Computed values

According to r2SCAN, Ga_Ge in GeSi2C2Sn (space group P3m1, #156) (substituted fraction x = 1/9) has a DOS within ~0.4 eV of E_F of 0.097 states/eV per atom. According to vdW-DF-C09, Au_Mg (site 1 of 2) in intermetallic Li3Mg3Ag2 (space group Amm2, #38) (dopant: Au, 16.7%) has a DOS within ~0.4 eV of E_F of 0.361 states/eV per atom. According to r2SCAN, Si_C⁰ (next to 4 V) in VSiC2 (space group P3m1, #156) (32-site supercell) (remark: doubtful: the average over energy may be far from the value at the Fermi level itself, and can even change the other way) has a DOS within ~0.4 eV of E_F of 0.381 states/eV per atom. According to r2SCAN+rVV10, Al2AsN (space group P4/mmm, #123) (remark: doubtful) has a DOS within ~0.4 eV of E_F of 0.112 states/eV per atom. At the r2SCAN level, HfTi3N4 (space group C2/m) shows a DOS within ~0.4 eV of E_F of 0.389 states/eV per atom. According to r2SCAN+SOC, Hf_Ti in FeB-type TiB (substituted fraction x = 1/16) has a DOS within ~0.4 eV of E_F of 0.487 states/eV per atom. At the r2SCAN level, a neutral Ir-on-Co antisite in IrCoNiAl3 (space group P4mm) (24-atom cell) shows a DOS within ~0.4 eV of E_F of 0.288 states/eV per atom, a spin polarization around the Fermi energy of 20.89 %, a net spin magnetization integrated over the cell of 2.269 μB and a maximum local spin moment of 0.855 μB. According to TPSS, a neutral Ga vacancy in Mn2GaAlSn2 (space group P4mm) (24-atom cell) has a DOS within ~0.4 eV of E_F of 0.657 states/eV per atom, a spin polarization around the Fermi energy of -22.85 %, a net spin magnetization integrated over the cell of 22.7 μB and a maximum local spin moment of 2.989 μB. At the PBEsol level, In_Si (site 2 of 2) in SnSi2Ge3 (space group P3m1, #156) (substituted fraction x = 1/8) shows a DOS within ~0.4 eV of E_F of 0.140 states/eV per atom. At the PBE level, CuOsO3 (copper osmium oxide) (space group R-3c, #167) shows a DOS within ~0.4 eV of E_F of 0.706 states/eV per atom. At the PBE level, Bi_Mo (site 2 of 2) in MoN (molybdenum nitride) (space group P63/mmc, #194) (substituted fraction x = 1/16) shows a DOS within ~0.4 eV of E_F of 0.440 states/eV per atom. At the r2SCAN level, a neutral N vacancy in MoRuN2 (space group P63/mmc) (32-atom cell) shows a DOS within ~0.4 eV of E_F of 0.659 states/eV per atom.